Computed values

crystal  symmetry  system  theory  remark  result
O-precovered (13.7 nm⁻²), Al-terminated θ-CuAl2(001) with adsorbed HI  -  surface cell area 1.46 nm²  optB88-vdW//rev-vdW-DF2  the same calculation in rev-vdW-DF2 missed its lab check on clean surfaces; the surface itself rearranges; the layer rearranges into a lower form than its reference; an adsorbed state may be short-lived; the layer has a lower arrangement that the search missed; may include a further rebuilding of the surface; it binds differently on the clean surface  adsorption energy difference from the bare surface (positive if weaker) 0.51 eV
clean, 2×1-reconstructed (001) face of silicon  -  band of the twist of SiH2 bonded to C and Ge (mixed with the rock of CH3 bonded to Si; one mode per cell) at the reacting site after the step SiH3CH3(g) → SiH2CH3* + H* (at neighbouring atoms of two dimers in one row (bare Ge and bare Ge)), cell area 2.4 nm²  r2SCAN+rVV10  the product may have lower forms  harmonic vibrational wavenumber ν̃ 603 cm⁻¹; harmonic frequency with H replaced by D 432 cm⁻¹
α-Al2O3  R-3c  Cd on Al's site, in its lowest form at each charge  HSEsol  the supercell may bias an open shell's anisotropy; not checked against measurements  slope of the defect formation energy versus biaxial strain in the (001) plane (tensile positive) for charge state 0 -299 meV/%; strain derivative of the defect formation energy for uniaxial stress along [100] (tensile strain positive), charge state 0, minimum over defect orientations -124 meV/%; rate of change of the formation energy with uniaxial-stress tensile strain along [100], q = 0, highest value over orientations -81 meV/%
alpha-quartz SiO2  P3221  Ga on Si's site, charge 0, spin 1/2, about C1 symmetry, nucleus: Si with 4 O at 1.60 to 1.62 Å, 4.06 Å from the atom with the most spin  HSE06  HSE06, which gave the structure, may spread the hole too far; the isotropic part lacks core polarization  ²⁹Si a_iso 1.77 MHz; anisotropic ²⁹Si hyperfine constant b (A∥ = a + 2b) -0.38 MHz
amorphous multicomponent oxide with In, Ga and Zn cations in a mole ratio of 10:1:1  -  O atom (bonded to 3 In; 3.03 Å from the defect) at an O vacancy (charge +2; the missing O was bonded to 3 In and 1 Zn; nearest metals Zn at 2.1 Å, In at 2.2 Å, In at 2.3 Å, In at 2.3 Å and Ga at 3.4 Å)  r2SCAN  such values missed their lab check; a learned potential made the glass  oxygen-17 quadrupolar coupling C_Q 5.62 MHz; asymmetry parameter η of the electric field gradient tensor 0.54
CH3O adsorbate layer on the mixed Ni–Si termination of NiSi(010) (axis convention b < a < c)  -  surface cell area 1.16 nm²  rev-vdW-DF2  not checked against measurements; the surface itself rearranges; may be far too high, as forms that rebuild the surface were set aside  adlayer energy of formation normalized per adsorbate, 10.4 adsorbates per nm², reference gases CH4, H2O and H2 0.43 eV
single Mo adatom on Mo(110) with 25% of the surface-layer atoms replaced by Ge  -  -  transition-state theory on RPBE with r2SCAN+rVV10's prefactor  not checked against measurements; the added element's arrangement is assumed  Γ_hop per path in the easiest direction at 25 °C 0.0079 s⁻¹; Γ_hop per path in the easiest direction at 100 °C 6.1 s⁻¹; Γ_hop per path in the easiest direction at 250 °C 12000 s⁻¹; Γ_hop per path in the easiest direction at 400 °C 790000 s⁻¹
4H-SiC  P63mc  Be on Si's site, in its lowest form at each charge  r2SCAN  the spin is unsure; not checked against measurements  V_rel (q = 0) -0.9 Å3; slope of the defect formation energy versus biaxial strain in the (001) plane (tensile positive) for charge state 0 78 meV/%; strain derivative of the defect formation energy for uniaxial stress along [100] (tensile strain positive), charge state 0, minimum over defect orientations 31 meV/%; rate of change of the formation energy with uniaxial-stress tensile strain along [100], q = 0, highest value over orientations 31 meV/%
TaNBr3(a) + H(a) → TaNBr2(a) + HBr(a) on an ε-TaN(10-11) slab terminated by N atoms  -  -  RPBE//rev-vdW-DF2  only an estimate, as no saddle converged  reaction barrier referenced to the separately adsorbed reactants 2.24 eV
Te solute atom at the [001] symmetric tilt Σ5 (210) grain boundary in face-centred cubic Cu  -  1 solute atom per 0.86 nm²  r2SCAN  only its sign was checked against measurements  change in ideal work of separation per segregant atom, Rice-Wang thermodynamic model, segregant remaining at its as-fractured site (negative if embrittling) -2.38 eV; change in work of separation per area, solute retained at the site exposed by cleavage -0.44 J m⁻²
amorphous-phase InGaZnO4  -  14 O atoms (those within 4 Å of the defect) at an O vacancy holding two H (charge 0; as two H on metals; the missing O was bonded to 3 In and 1 Zn; nearest metals Zn at 1.9 Å, In at 2.2 Å, In at 2.2 Å, In at 2.3 Å and Zn at 3.0 Å)  r2SCAN  not checked against measurements; a learned potential made the glass  initial-state contribution to the mean oxygen 1s binding-energy shift from the same atoms in the absence of the defect 0.07 eV
gas-phase dissociative electron attachment e⁻ + AlH(OMe)2 → Al(OMe)2⁻ + H  -  -  CCSD(T)//ωB97X-D3(BJ)  not checked against measurements  thermochemical threshold Eth(0 K) 2.16 eV